Computed values

[rev-vdW-DF2] solid Nd(ptac)3(bipy), molecular crystal, space group P-1, 2 formula units per primitive cell: mean distance between bonded neodymium and oxygen atoms = 2.419 angstrom, mean distance between bonded neodymium and nitrogen atoms = 2.632 angstrom, shortest intermolecular d(O···H) = 2.41 angstrom, shortest intermolecular d(C···H) = 2.69 angstrom, shortest intermolecular d(C···C) = 3.35 angstrom, shortest intermolecular d(Nd···C) = 4.09 angstrom